Task: estimate the HSE06 result for Re substituting for Zn in stannite Cu₂ZnGeS₄ (I4̄2m) (substituted fraction x = 1/5) (remark: doubtful: it includes the strain energy of another functional's geometry).
Answer: ΔE_sub 4.4 eV

Task: estimate the PET-OMat-S (machine-learned potential) result for Zn substituting for Ni (next to 4 Al and 8 Ni) in ZrNi6Al (P4/mmm) (1 in 24).
Answer: ΔE_sub -0.1 eV

Task: estimate the PBEsol result for Cu substituting for Pd (site 2 of 3) in La₂Pd₄AgSi₃ (P4̄m2) (substituted fraction x = 1/16).
Answer: ΔE_sub 1.0 eV

Q: What does PET-OMat-S (machine-learned potential) give for Ga substituting for Al (next to 9 Al and 3 Zn) in Ag₃Zn₂Al₆ (R3̄m) (substituted fraction x = 1/24)?
A: The ΔE_sub is 0.1 eV.

Task: estimate the vdW-DF3-opt2 result for Pt substituting for Ir in Ir2Rh7 (P-31m) (1 in 6) (remark: doubtful: it includes the strain energy of another functional's geometry).
Answer: ΔE_sub 0.1 eV

Task: estimate the PBEsol result for Gd substituting for Y (4-fold site) in Y3Si2 (P4/mbm) (1 in 18).
Answer: ΔE_sub 0.1 eV

Q: What does PET-MAD-S 1.6 (machine-learned potential) give for Ta substituting for Zr (next to 6 S) in Zr₃S₃Se₂Te (P3m1) (substituted fraction x = 1/12) (remark: doubtful: it includes the strain energy of another functional's geometry)?
A: The ΔE_sub is 2.4 eV.

Task: estimate the PET-OMat-S+D3(BJ) (machine-learned potential) result for Zn substituting for Cd in Cu₂CdSiS₂Se₂ (C2) (substituted fraction x = 1/4).
Answer: ΔE_sub -0.1 eV

Q: What does MACE-MPA-0 (machine-learned potential) give for Zn substituting for Al (8-fold site) in MnFe₄Al₃ (P4/mmm) (substituted fraction x = 1/12)?
A: The ΔE_sub is 1.2 eV.

Q: What does BEEF-vdW give for Ni substituting for Zn in La₂Rh₄ZnGa₃ (P4̄m2) (substituted fraction x = 1/4) (remark: doubtful: it includes the strain energy of another functional's geometry)?
A: The ΔE_sub is 0.7 eV.

Task: estimate the r2SCAN+D3(BJ) result for Cd substituting for Sb in Sb₂STe₂ (R3̄m) (substituted fraction x = 1/14).
Answer: ΔE_sub -0.3 eV

Q: What does HSE06 give for Cl substituting for O in KBa₂BiO (P2/m) (substituted fraction x = 1/6)?
A: The ΔE_sub is 1.4 eV.

Q: What does vdW-DF-cx give for Hf substituting for vanadium in V₂PtSi₂ (P4/mbm) (substituted fraction x = 1/12) (remark: doubtful: it includes the strain energy of another functional's geometry)?
A: The ΔE_sub is -0.8 eV.

Task: estimate the r2SCAN result for Ni substituting for Cr in RbMgCrF₆ (P312) (substituted fraction x = 1/6) (remark: doubtful: the run may have ended in a false, metastable or unconverged electronic or spin state).
Answer: ΔE_sub 4.7 eV

Q: What does WC give for Cl substituting for Te (site 2 of 2) in ordered ZnS₀.₂Te₀.₈ (Cm) (substituted fraction x = 1/12) (remark: doubtful: it includes the strain energy of another functional's geometry)?
A: The ΔE_sub is 0.6 eV.

Task: estimate the rVV10 result for N substituting for Se (site 3 of 5) in NbW₃Se₅Te₃ (P3m1) (substituted fraction x = 1/15).
Answer: ΔE_sub 1.1 eV

Task: estimate the r2SCAN+SOC result for In substituting for Mg in MgLa₂CBi (P4/mmm) (substituted fraction x = 1/6) (remark: doubtful: it includes the strain energy of another functional's geometry).
Answer: ΔE_sub 0.5 eV

Task: estimate the PBEsol result for Cd substituting for Ag in YAgS₂ (P3m1) (substituted fraction x = 1/9).
Answer: ΔE_sub 0.8 eV

Task: estimate the AM05 result for Pb substituting for Mg in MgTi₄InC₂ (P6̄m2) (substituted fraction x = 1/4) (remark: doubtful: it includes the strain energy of another functional's geometry).
Answer: ΔE_sub -1.3 eV

Task: estimate the BEEF-vdW result for Pd substituting for Zn in ZnMoO₄ (P2/c) (substituted fraction x = 1/4) (remark: doubtful: it includes the strain energy of another functional's geometry).
Answer: ΔE_sub 3.1 eV

Q: What does PBEsol give for In substituting for Si (9-fold site) in LaNi6Si4 (P-6m2) (1 in 12)?
A: The ΔE_sub is 2.0 eV.

Task: estimate the r2SCAN result for Os substituting for Ru (site 2 of 2) in Mg₃RuO₆ (R3̄) (substituted fraction x = 1/4) (remark: doubtful).
Answer: ΔE_sub -1.9 eV

Task: estimate the r2SCAN result for Ga substituting for Al (next to 11 Al and 1 Ge) in Al₈Ge (I4/mmm) (substituted fraction x = 1/24).
Answer: ΔE_sub 0.2 eV

Q: What does SevenNet-l3i5 (machine-learned potential) give for N substituting for O (5-fold site) in CsIO₃ (Pmn2₁) (substituted fraction x = 1/18)?
A: The ΔE_sub is 4.6 eV.

Q: What does HSE06 give for W substituting for Nb in Nb₃Ga₂C (P4₁32) (substituted fraction x = 1/12) (remark: doubtful: it includes the strain energy of another functional's geometry)?
A: The ΔE_sub is 1.4 eV.

Task: estimate the HSE06 result for Sb substituting for Se in ordered CdSe₀.₄Te₀.₆ (Cm) (substituted fraction x = 1/6) (remark: doubtful: it includes the strain energy of another functional's geometry).
Answer: ΔE_sub 2.4 eV

Q: What does HSE06 give for Sc substituting for Ta in TaW₄Mo (P2₁/m) (substituted fraction x = 1/4)?
A: The ΔE_sub is 1.3 eV.

Task: estimate the HSE06 result for Ge substituting for Al in AgAl (Fd-3m) (1 in 16) (remark: doubtful).
Answer: ΔE_sub 0.4 eV

Q: What does rev-vdW-DF2 give for Ra substituting for K in K₂Te₃ (Pnma) (substituted fraction x = 1/16) (remark: doubtful: it includes the strain energy of another functional's geometry)?
A: The ΔE_sub is -1.2 eV.

Task: estimate the MACE-MPA-0 (machine-learned potential) result for P substituting for Se (site 1 of 2) in Y₄ZnSe₃ (I4/mmm) (substituted fraction x = 1/12).
Answer: ΔE_sub 0.4 eV

Task: estimate the LDA result for As substituting for P (next to 6 Cr and 3 Nb) in NbCrP (P31m) (substituted fraction x = 1/9) (remark: doubtful: it includes the strain energy of another functional's geometry).
Answer: ΔE_sub 1.1 eV

Q: What does MACE-MPA-0 (machine-learned potential) give for Pb substituting for Ag in AgCuAsO₄ (I4̄) (substituted fraction x = 1/4)?
A: The ΔE_sub is -1.8 eV.